compound & space group & method & net moment [μB/atom] \\
\hline
Zr₅Se₈ & Cm & r²SCAN+rVV10 & 0.0 \\
MoTe15O48 & R-3 & r²SCANh & 0.0 \\